Computed values

The reaction Si-O + H2 → Si-H + H-O of one molecule with one Si-O bond in non-crystalline silicon oxycarbide containing 9 atom % C but no H (simulation cell Si₄₂C₁₀O₆₄) (one 1.61 Å bond taken as typical, in a 129° Si–O–Si linkage with 4 O on the attacked Si and 2 Si on the leaving-group O, reactant state with the molecule nearby) was studied in r2SCAN+rVV10 (remark: the glass is a bond-switching model), where its Si(attacked)–O(leaving) distance equals 1.61 Å, its distance from the molecule-derived attacking H to the attacked Si site equals 4.07 Å, its internuclear distance r between the attacking and transferred H atoms of the molecule equals 0.74 Å and its leaving O–transferred H separation equals 3.53 Å.

Within HISS + transition-state theory with r2SCAN prefactors, vacant O site in amorphous In–Ga–Zn oxide (In:Ga:Zn = 1:1:2) (realization no. 1 of the 162-atom cell) (remark: a learned potential made the glass; not checked against measurements; corrected for the glass's own relaxation) is found to have a log10 of the defect diffusivity in cm²/s, charge +2, 100 °C of -20.0, a log10 of the defect diffusivity in cm²/s, charge +2, 200 °C of -15.6, a log10 of the defect diffusivity in cm²/s, charge +2, 300 °C of -12.9 and a log10 of the defect diffusivity in cm²/s, charge +2, 400 °C of -11.0.

Within harmonic transition-state theory on optB88-vdW//rev-vdW-DF2, bond scission in adsorbed SiI₂CH₂CHCH₂ yielding SiICH₂CHCH₂* + I* on the Ni/Si termination of NiSi(010) (Miller indices for b < a < c) (remark: the same calculation in rev-vdW-DF2 missed its lab check on barriers) is found to have a log10 of the forward rate constant in s⁻¹ at 200 °C of 9.9, a log10 of the forward rate constant in s⁻¹ at 300 °C of 10.3, a log10 of the forward rate constant in s⁻¹ at 400 °C of 10.6 and a log₁₀(k_−1/s⁻¹), reverse step, per site with θ = 1 for each reacting adsorbate, T = 300 °C of 8.1.

Within optB88-vdW//rev-vdW-DF2, Cl loss from adsorbed MoCl₃ to give MoCl₂* and Cl* on β-Mo₂N(001) with Mo/N termination (remark: this method puts whole depositions too far uphill) is found to have a reaction energy relative to isolated adsorbed species, without coadsorbate interactions of -0.36 eV.

the gas-phase dissociative ionization e⁻ + CuCp(NCMe) → CuCp⁺ + MeCN + 2 e⁻ (NCMe: acetonitrile) was studied in B2GP-PLYP-D3(BJ)//ωB97X-D3(BJ) (remark: not checked against measurements), where its 0 K thermochemical limit for the reaction equals 9.22 eV.

Within transition-state theory on optB88-vdW//r2SCAN+rVV10, the reaction APTES → C9H22NO3Si* + H* (by N-H scission, with the H going to the surface's N; APTES = (3-aminopropyl)triethoxysilane) on bare TiN(100) surface (1.16 nm² periodic slab, gas held at 10 Pa) (remark: r2SCAN+rVV10 missed its lab check on sticking probabilities; crowded by its periodic images; the product can fall back, so it assumes a further step that takes 1 s; the product is barely a minimum; with estimated vibrations) is found to have a common logarithm of the net per-site reaction rate in s⁻¹ at 150 °C, competition from other reactions ignored of -14.0, a common logarithm of the net per-site reaction rate in s⁻¹ at 250 °C, competition from other reactions ignored of -10.9, a common logarithm of the net per-site reaction rate in s⁻¹ at 350 °C, competition from other reactions ignored of -8.7 and a common logarithm of the net per-site reaction rate in s⁻¹ at 450 °C, competition from other reactions ignored of -7.3.

A Si dangling bond (backed by two Si and one Ge, a model of the Pb1 centre) near the interface of SiO₂ on Si₀.₅Ge₀.₅(001) with the in-plane lattice parameter of the Si₀.₅Ge₀.₅ fixed to that of Si (1.0 Å into the Si0.5Ge0.5 from interface 1, total charge 0, reaction: Si-H → bare Si + H in a nearby bond) was studied in r2SCAN + harmonic transition-state theory (remark: one path at one site in one model; only H's modes are counted; no tunnelling; the same calculation in HSE06 missed its lab check), where its KIE (k_H/k_D) of the forward reaction at 125 °C equals 1.9, its KIE (k_H/k_D) of the forward reaction at 400 °C equals 1.6, its kinetic isotope effect on the reverse rate constant, k_H/k_D, at 125 °C equals 1.8 and its kinetic isotope effect on the reverse rate constant, k_H/k_D, at 400 °C equals 1.6.

Within r2SCAN + transition-state theory with r2SCAN vibrations, Al₃Ta [No. 139] (stoichiometric composition, Strukturbericht D0_22) (remark: this method missed its lab check on diffusion in compounds; a lower path may exist) is found to have a local Arrhenius slope −k_B ∂ln D/∂(1/T) at 300 °C for net-transport, non-tracer D of Ta along c of 4.67 eV, a log₁₀ of the c-axis Ta diffusivity for net mass transport (not the tracer diffusivity) in cm²/s at 100 °C of -63.1, a log₁₀ of the c-axis Ta diffusivity for net mass transport (not the tracer diffusivity) in cm²/s at 300 °C of -41.0, a log₁₀ of the c-axis Ta diffusivity for net mass transport (not the tracer diffusivity) in cm²/s at 400 °C of -34.9, a frequency factor D_0 for net transport of tantalum along c, as distinct from tracer diffusion of 1 cm²/s and a ΔV* for Ta diffusion ∥ c (net transport, not tracer) of 1.62 atomic volumes.

tetragonal (P42/nmc) HfO2 with Al on 18.8% of the cation sites and compensating vacancies on 4.69% of the O sites (stress-free, one quasi-random Hf26Al6O61 cell) was studied in r2SCAN (remark: not checked against measurements; the tetragonal cell is distorted, and is tetragonal only on average), where its mean optical dielectric constant equals 4.36.

Within PBEsol, a rutile TiO₂ supercell (8 formula units) with 4 Si substituting for Ti (single-domain Cm phase at 0 K, one quasirandom cell, lattice parameters fixed at their stress-free values, ideal rutile frame with a ≤ b) (remark: the same calculation in r2SCAN+rVV10 missed its lab check; the cell is polar, so this may be a frozen ferroelectric's response; undoped rutile TiO2 comes out much too soft) is found to have a lowest principal static k-value of 28.2, an intermediate principal value of the static permittivity tensor of 32.7 and a static dielectric constant κ along the highest-permittivity principal axis of 44.6.

Within r2SCAN with HSE06 band edges, a Sb(C) center in B₄C [No. 8] (at the 2a Wyckoff position with 6 B nearest neighbours, average distance 1.74 Å) (remark: the host's gap may be too narrow; this method missed its lab check) is found to have a (+1/−1) CTL above the VBM of 2.94 eV and a (+1/−1) CTL below the CBM of 0.86 eV.

Within PBEsol on r2SCAN geometries, the model's only Ta atom bonded to five N and two Ta in the electrode in a stack of TaN(001)/a-SiO₂/TaN(001) MIM structure with 4.0 added oxygen atoms per nm² (remark: atoms' shifts narrowly missed their lab check; one small model of the interface) is found to have a Ta 4f binding-energy shift without final-state screening, taking the mean line inside the electrode as zero of -0.17 eV.

Within rev-vdW-DF2, the conversion of WO₂Cl₂(g) + 5 SiH₄(g) into WSi₂(s) + SiCl₂(g) + 2 SiO(g) + 10 H₂(g) (remark: this method missed its lab check, putting depositions too far uphill) is found to have an electronic energy of reaction of 1.85 eV, a reaction free energy ΔG(T = 200 °C, p_i = 1 bar for each gas) of -2.41 eV, a reaction free energy ΔG(T = 300 °C, p_i = 1 bar for each gas) of -3.21 eV and a reaction free energy ΔG(T = 400 °C, p_i = 1 bar for each gas) of -4.04 eV.

Within r2SCAN, RbTe₂O₆ [No. 227] is found to have an a of 10.403 Å.

The initial uptake of MoO2Br2 with no inhibitor on a-MoO₃ (4.1 OH/nm², model of Mo native oxide) vs. a-SiO₂ (4.1 OH/nm²) (at 10 Pa precursor) was studied in transition-state theory on r2SCAN+rVV10 (no better than guessing on published processes) (remark: this method missed its lab check on sticking probabilities; first steps on ideal surfaces, not a film's selectivity; one patch of a glass that a learned potential made; the limits are for a further step that takes 1 s or no time; the slab has a lower form; this approach missed its lab check on selectivity; uptake on oxidised Mo is rough), where its lower bound on log₁₀(r_Mo,ox/r_SiO₂) for oxidized Mo at 250 °C equals -4.0, its lower bound on log₁₀(r_Mo,ox/r_SiO₂) for oxidized Mo at 400 °C equals -3.0, its lower bound on log₁₀(r_Mo,ox/r_SiO₂) for oxidized Mo at 550 °C equals -2.4, its upper limit of log10 of the uptake rate on oxidised Mo over that on SiO₂ at 250 °C equals 2.8, its upper limit of log10 of the uptake rate on oxidised Mo over that on SiO₂ at 400 °C equals 2.2 and its upper limit of log10 of the uptake rate on oxidised Mo over that on SiO₂ at 550 °C equals 1.9.

An O atom (of a hydroxyl; neighbours Zn at 1.94 Å (which has 4 O), In at 2.15 Å (5 O), In at 2.30 Å (5 O); H at 1.016 Å; 1.02 Å from the defect) at interstitial H (charge +1; as a hydroxyl; nearest metals In at 2.5 Å, Ga at 2.5 Å, Zn at 2.5 Å, In at 2.5 Å and In at 3.0 Å) in amorphous form of InGaZnO₄ was studied in r2SCAN (remark: not checked against measurements; a learned potential made the glass; without the cell's charged background, about 0.2 eV higher per unit of positive charge; with the core hole its sign may differ), where its initial-state O 1s binding energy relative to the average for oxygen in the defect-free film equals 0.92 eV and its initial-state ΔBE(O 1s) vs. the same atom without the defect equals 1.70 eV.

Within PBE0-D3(BJ)//ωB97X-D3(BJ), gaseous SO3 (name: sulfur trioxide) (remark: this method's mean absolute error is over its lab check's limit) is found to have an adiabatic electron affinity of 2.28 eV.

gaseous Zr(N(CH3)2)Cl3 was studied in ωB97X-D3(BJ), where its total dipole moment equals 3.83 D.

The V(N)-B(Si) associate in beta-Si₃N₄ (charge 0, Cs symmetry, atom: the defect's B, with 3 N as neighbours) was studied in r2SCAN, where its on-site IFC along the stiffest principal axis (rest of the lattice fixed) equals 38.0 eV/Å², its self-force constant along the middle principal axis with the rest of the lattice frozen equals 33.4 eV/Å² and its self-force constant along the softest principal axis with the rest of the lattice frozen equals 14.1 eV/Å².

Within DD-RSH-CAM, a Mnᵢ center in anatase (TiO₂) (remark: a lower state may be missing; a further charge may be stable; this method missed its lab check) is found to have a lowest stable charge state q of 0.00 e.

Within rev-vdW-DF2, Ta(HN(CH3)2)(N(CH3)2)3(NH) adsorbed on N-terminated ε-TaN(10-11) is found to have a shortest adsorbate-to-substrate Ta–N bond distance of 2.09 Å, a nearest-neighbour distance from adsorbate Ta to surface Ta of 3.11 Å, a shortest adsorbate-to-substrate N–Ta bond distance of 2.15 Å, a maximum Ta-N bond length within the adsorbate of 2.51 Å and a maximum C-N bond length within the adsorbate of 1.49 Å.

Within rev-vdW-DF2, a vacancy of In beside a vacancy of Se in free-standing monolayer InSe (remark: not checked against measurements) is found to have a neutral formation energy referenced to solid In and solid Se of 3.47 eV, an E^f(q = 0) at the In-rich limit of 2.58 eV and an E^f(q = 0) at the Se-rich limit of 2.58 eV.

Within a mean-field microkinetic model on RPBE//rev-vdW-DF2 (worse than guessing on published processes), thermal ALD of Al3Ti on Al-terminated Al3Ti(110) from Ti(CH3)2Cp2, then Al(CH3)2Cl, then H2 (doses: 10 Pa for 2 s then 100 Pa for 10 s then 100 Pa for 10 s, with 5 s purges) (remark: this model missed its lab check; the model has no sink for the precursor's carbon, so any that stays limits growth; saturation is unsure, as dense layers rebuild the surface; no growth of Al3Ti, with solid TiC favoured; that may be false, as this functional puts deposition too far uphill; not yet steady) is found to have a net growth per cycle (GPC) of Al at 100 °C of -0.022 atoms/nm², a net growth per cycle (GPC) of Ti at 100 °C of 0.00 atoms/nm², a net growth per cycle (GPC) of Al at 200 °C of -0.079 atoms/nm² and a net growth per cycle (GPC) of Ti at 200 °C of -0.027 atoms/nm².

Within PBEsol, the W-terminated WC-type WC(0001) / fcc Rh(111) junction (bottom layer named first, 13:16 surface-cell coincidence, residual strain ≤ 1.2%, close-packed rows at 14° to those of the preceding crystal) (remark: the same calculation in r2SCAN missed its lab check; an idealized interface; a lower structure may exist) is found to have a work of adhesion between WC (bottom) and Rh (top) of 5.45 J/m2.